First-principles data

K8Na3LiP4 (Imm2) by GGA-PBEsol -> calculated density 1.828 g/cm3, average nearest-neighbor distance ⟨dNN⟩ 3.122 Å, unit-cell parameter a 5.113 Å, lattice parameter b 20.65 Å, c-axis length 8.821 Å, average distance d_avg from Na to the 3 nearest atoms 2.969 Å
Zr3RuFe2 (P4/mmm), (101) surface, 9.0 Å film by GGA-PBEsol -> average nearest-neighbor distance ⟨dNN⟩ 2.586 Å, vertical distance between the film's topmost and bottommost nuclei 7.764 Å, closest atom–atom distance 2.469 Å
La2CoSi (R3m), (11-20) surface, 4.0 Å film by GGA-PBEsol -> calculated band gap Eg 0.00 eV
Na2YScSe4 (P2/m) by PET-OMat-S (machine-learned potential) -> mean atomic volume 24.8 Å^3/atom